Simulation summary

1. 2H-WSSe (space group P63mc), sheet, 2 layers: PBE+D3(BJ) (remark: doubtful) ionization potential 4.3 eV
2. O3Tl4 (space group P2_1/m), atomically thin sheet, 2-layer slab: DFT (LDA) electron effective mass 0.32 m_e
3. ordered Sc0.5In0.5ZrN2 (space group R3m), neutral vacant zirconium site (site 2 of 2), 32-atom simulation cell: DFT (r2SCAN) mean outward shift of the defect site's first shell of neighbours 0.116 Å, largest shift of a host atom 0.122 Å
4. HfNbSe4 (space group P2/m), atomically thin sheet, 2-layer slab: PBE+D3(BJ) mean distance to the nearest neighbour 2.618 Å, height between the outermost atoms 9.382 Å, mean spacing of the layers 6.078 Å
5. hafnium metal, (10-10)-oriented film, thickness ≈ 11 Å, Sc substituted for the outermost Hf: r2SCAN+rVV10 work function 3.4 eV
6. Ta6CN2 (space group P-31m), neutral N vacancy, 27-atom cell, from the pure elements: DFT-PBEsol (remark: doubtful: it includes the strain energy of another functional's geometry) formation energy 4.3 eV
7. Janus SnSSe (space group P3m1), Br substituting for S, 1 in 9: DFT (r2SCAN) (remark: doubtful: it includes the strain energy of another functional's geometry) substitution energy -0.1 eV
8. Ge3Si2Sn7 (space group P3m1): GFN1-xTB (tight binding) shear modulus (Hill average) 21.99 GPa, Young's modulus (Hill average) 58.48 GPa, elastic constant C11 85.84 GPa, elastic constant C12 37.10 GPa, elastic constant C13 40.75 GPa, elastic constant C33 111.0 GPa
9. Al2InN4Y (11-20) (space group R3m), film thickness 7.8 Å: hybrid DFT (HSE06) computed band gap 1.7 eV
10. LiZn (110) (space group Pm-3m), film thickness 4.3 Å: DFT-PBEsol mean distance to the nearest neighbour 2.626 Å, distance between the film's outermost nuclei 3.271 Å, shortest distance between two atoms 2.510 Å
11. Ga3P2Sb (space group I-4m2), neutral antimony-on-phosphorus antisite, 30-site supercell, all Δμ = 0 relative to the elemental phases: DFT (LDA) (remark: doubtful: it includes the strain energy of another functional's geometry) formation energy 0.5 eV
12. NiPtTe2 (space group R3m), neutral vacant platinum site, biaxially strained by +1.5% in the (0001) plane, cell of 28 atoms: DFT-PBE density of states within about 0.4 eV of the Fermi level 0.534 states/eV per atom
13. chalcopyrite As2MgSn (110), film thickness 8.7 Å: HSE06@PBE electron affinity 4.1 eV
14. La2O4Pb (space group Cmcm): BLYP hole mass (harmonic mean over directions) 1.359 m_e
15. ordered Ge1.5Si1.5N4 (space group Pm), neutral vacant silicon site (site 3 of 3), 28-atom simulation cell: PBE+D3(BJ) (remark: doubtful: the cell, or its vacuum, may be too small for this result) computed widest gap near the Fermi level 2.928 eV
16. Ge2N4Sn (space group P2_1/m): RPBE electron effective mass 0.19 m_e